a free-standing (-111) film of 6 cation layers cut from monoclinic (P21/c) HfO2 (bare, doped with 1 Mg for Hf and 1 O vacancy per 44 Å² cell, dopants in the second cation layer) was studied in LDA on r2SCAN+rVV10 geometries (remark: not checked against measurements), where its solution energy (taking up rock-salt MgO and giving off monoclinic HfO2) equals 1.881 eV per Mg and its doping-induced change in the vacuum level difference (dopant-side surface minus opposite surface) equals 0.16 eV.